First-principles data

A (010)-oriented surface of LiNa₅C₆ [Imm2] (film thickness 12.1 Å) was studied in PBEsol, where its γ_surf equals 0.41 J/m2.
Within LDA, a (110)-oriented surface of FeCo [Pm3̄m] (film thickness 8.0 Å) (remark: doubtful: it includes the strain energy of another functional's geometry) is found to have a γ_surf of 3.12 J/m2.
A (010)-oriented surface of SnHfO₄ [Pnc2] (film thickness 9.8 Å) was studied in vdW-DF-C09 (remark: doubtful: it includes the strain energy of another functional's geometry), where its γ_surf equals 2.30 J/m2.
A (111)-oriented surface of α′-InAg₃ (film thickness 14.7 Å) was studied in SevenNet-0 (machine-learned potential), where its γ_surf equals 0.56 J/m2.